crystal; space group; system; method; remark; A_iso(⁶⁹Ga) [MHz]; dipolar hyperfine coupling T(⁶⁹Ga) (A∥ = A_iso + 2T) [MHz]
wurtzite gallium nitride; -; complex formed by Be substituting for Ga and Ca substituting for Ga, charge -1, spin 1/2, about C1 symmetry, nucleus: Ga with 4 N at 1.92 to 1.96 Å, 1.96 Å from the atom with the most spin; r²SCAN on HSE06 geometries; "the isotropic part lacks core polarization; in a test radical the isotropic part was over 25% off the all-electron value"; -94.5; -1.82
zinc-blende GaP; F-43m; Hf on Ga's site, charge 0, spin 1/2, about D2 symmetry, nucleus: Ga with 4 P at 2.35 to 2.36 Å, 3.9 Å from the atom with the most spin, mean of 4 alike, the higher in isotropic coupling's size of 2 such; PBEsol on HSE06 geometries; the isotropic part lacks core polarization; 110; 1.51
beta-Ga2O3; C2/m; Al on Ga's site next to Mg on Ga's site, charge +1, spin 1, on the Ga site with 6 O at a mean 2.00 Å and the Ga site with 6 O at a mean 2.00 Å, about C1 symmetry, nucleus: Ga with 6 O at 1.93 to 2.11 Å, 2.11 Å from the atom with the most spin; r²SCAN on HSE06 geometries; "the isotropic part lacks core polarization; in a test radical the isotropic part was over 25% off the all-electron value"; -20.5; 0.29
zinc-blende gallium arsenide; F-43m; complex formed by B substituting for Ga and O substituting for As, charge 0, spin 1/2, about C3v symmetry, nucleus: Ga with 4 As at 2.44 to 2.49 Å, 3.9 Å from the atom with the most spin, mean of 6 alike; r²SCAN on HSE06 geometries; "this charge is never the stable one; the isotropic part lacks core polarization; in a test radical the isotropic part was over 25% off the all-electron value"; 51.0; 1.64